First-principles data

1. ZrHfO4 in Pc, #7, O-site vacancy adjacent to Ta substituting for Hf, polar orthorhombic phase, Hf and Zr in alternate (001) planes, charge 0, spin 1/2, on the O site with 2 Hf and 2 Zr at a mean 2.19 Å, about C1 symmetry, nucleus: Zr with 6 O at 2.07 to 2.36 Å, 3.27 Å from the atom with the most spin: r²SCAN on HSE06 geometries (remark: hardly checked against measurements for such a metal; the isotropic part is numerically unsure by about 3 MHz; the isotropic part lacks core polarization; in a test radical the isotropic part was over 25% off the all-electron value) isotropic ⁹¹Zr HFCC 12.1 MHz
2. monoclinic ZrO2 in P2_1/c, #14, Se substituting for O, charge -1, spin 1/2, on the O site with 3 Zr at a mean 2.09 Å, about C1 symmetry, nucleus: Zr with 7 O at 2.06 to 2.29 Å, 3.13 Å from the atom with the most spin: r²SCAN on HSE06 geometries (remark: hardly checked against measurements for such a metal; much of the isotropic part may be the PAW potential's error; the isotropic part is numerically unsure by about 3 MHz; the orbital term is left out, and may be large; the isotropic part lacks core polarization; in a test radical the isotropic part was over 25% off the all-electron value) isotropic ⁹¹Zr HFCC 29.1 MHz